formula, case, method, remark, result
α-cristobalite SiO₂(101) with an F coverage of 4.9 nm⁻², "ligand transfer F* + HI → I* + HF, which hands I to a top Si atom (originally bonded to 3 O and 1 F), 1.63 nm² cell", ωB97M-V//r2SCAN+rVV10, r2SCAN+rVV10 missed its lab check on barriers, "forward activation barrier starting from the adsorbed reactant 2.10 eV; E_TS relative to the separated reactants 1.84 eV; reverse activation barrier relative to the adsorbed products 1.33 eV; maximum energy climb along the path through desorption, from any state to a later one 2.10 eV"
otherwise Cl-covered Si(001)-2×1, "reaction AsH2C(CH3)3(g) → AsHC(CH3)3* + H* (dissociative adsorption) at the two atoms of one dimer (bare Si and bare Si), 2.36 nm² cell", rev-vdW-DF2//r2SCAN+rVV10, r2SCAN+rVV10 missed its lab check on barriers, E(TS) − E(adsorbed reactants) 0.66 eV; energy of the transition state with respect to the infinitely separated reactants -1.00 eV; activation barrier for the reverse reaction 1.34 eV